Within PBEsol, the (10-10) facet of MgZn2-type GdOs2 (film thickness 13.7 Å) is found to have a calculated electronic band gap of 0.00 eV.
AlAsGa4N2P2 (Pm) was studied in PBEsol, where its electronic DOS in a window of about ±0.4 eV centered on the Fermi energy equals 0.087 states/eV per atom and its Ga4AlN2P3–Ga4AlN2As3 mixing energy (R3m endmembers as reference) equals 4.858 meV atom⁻¹.
Within r2SCAN, Co3Ga4 (R-3m) is found to have an average volume per atom of 12.7 Å3/atom.
A Co_{Pd} center (4-fold site) in Pd3Si4Y2Zn (P-4m2) (1 of 12 replaced) was studied in HISS, where its electronic DOS in a window of about ±0.4 eV centered on the Fermi energy equals 0.279 states/eV per atom.
Within HISS, the (110) facet of Cs2F6FeRb (Fm-3m) (film thickness 6.5 Å) is found to have a net spin moment of 0.50 μB/atom.
Within LDA+U, the (001) surface of Co4InO8 (F-43m) (8.1 Å film) is found to have an electronic DOS in a window of about ±0.2 eV centered on the Fermi energy of 0.304 states/eV per atom, a spin polarisation of the electronic states near the Fermi level of 99.99 % and a maximum site-projected spin moment of 1.489 μB.
Within LDA, a Ga_{Si} center in Rh4Si2Y (P42/mnm) (1 of 8 replaced) (remark: doubtful: it includes the strain energy of another functional's geometry) is found to have a ΔE_sub of 1.00 eV.
The (101) facet of AgPd5Zn4 (P4/mmm) (film thickness 11.4 Å) was studied in SG4 (remark: doubtful: it includes the strain energy of another functional's geometry), where its surface energy σ equals 1.80 J/m^2.
Within PBEsol, the (110) facet of Mo4W3 (C2/m) (film thickness 12.9 Å) is found to have a work function Φ of 4.45 eV.
A P_{Ge} center (site 3 of 7) in CGe7 (Pm) (1 of 28 replaced) was studied in PBEsol, where its ΔE_sub equals -0.07 eV.
AlPt2Ti (P4/mmm) was studied in r2SCAN, where its lattice parameter a equals 2.853 Å and its c-axis length equals 7.255 Å.
Within HSE06, NpB2 (P6/mmm) is found to have an electronic DOS in a window of about ±0.4 eV centered on the Fermi energy of 0.462 states/eV per atom and a maximum site-projected spin moment of 2.761 μB.
The (110) facet of AgAu2CuSn2 (Cmme) (film thickness 8.0 Å) was studied in HISS, where its electronic DOS in a window of about ±0.2 eV centered on the Fermi energy equals 0.319 states/eV per atom.
A neutral Ir interstitial in BaCaIr2N2 (P-4m2) (24-atom cell) was studied in HSE03, where its electronic DOS in a window of about ±0.4 eV centered on the Fermi energy equals 0.239 states/eV per atom.
Within HSE06, a neutral Hg_{Rb} center in Cl8Hg2PdRb2 (C2/m) (26 atoms per supercell) is found to have a mean outward displacement of first-shell atoms from the defect site of -0.035 Å and a greatest distance moved by any host atom of 0.162 Å.
The (110) surface of SrZnSn2 (P21/m) (9.8 Å film) was studied in r2SCAN+D3(BJ)-ATM (remark: doubtful: the cells may differ in a second way, such as a distortion that only some of them made, so their differences needn't come from the stated change), where its electronic DOS in a window of about ±0.2 eV centered on the Fermi energy equals 0.334 states/eV per atom.